crystal; symmetry; system; theory; substitutional energy [eV]
CuAl3; C2/m, monoclinic; B substitutional on Al (BAl) (next to 9 Al and 3 Cu), 1 in every 27 substituted; PET-OMAD-S (machine-learned potential); 1.85
WMoSSe3; P3m1, trigonal; Sb substitutional on Mo (SbMo), 1 in every 4 substituted; PET-OMat-S+D3(BJ) (machine-learned potential); 4.59